Calculations on KTl₂NbSe₄ (I4̄2m, No. 121) with r²SCAN (remark: doubtful) yield an effective mass of electrons of 1.03 m₀.

With r²SCAN, we obtain for beta-Bi₂Ti₄O₁₁ (+0.5% [010] uniaxial strain) an E_strain of 0.233 meV/atom and an axial stress under uniaxial loading (tensile positive) of 1.235 GPa.

With r2SCAN+rVV10, we obtain for Hf₃Zr₂SSe₉ (P3m1, No. 156) a hole effective mass (harmonic mean over directions) of 0.289 m₀.

Calculations on TiSiN₂O (Cc, No. 9) with DFT-LDA yield a mean atomic volume of 13.9 Å3/atom.